Calculated properties

1. Hf2ZrTi3N6 (space group C2/m), +0.8% uniaxial strain along [100]: HSE03+SOC DOS near E_F (about ±0.4 eV) 0.334 states/eV per atom, ΔE vs. the undeformed cell 0.827 meV/atom, applied uniaxial stress (σ > 0 for tension) 3.045 GPa
2. SrNiP (space group P-6m2, #187): r²SCAN (remark: without LO-TO splitting) maximum zone-center phonon frequency (no LO-TO splitting) 323 1/cm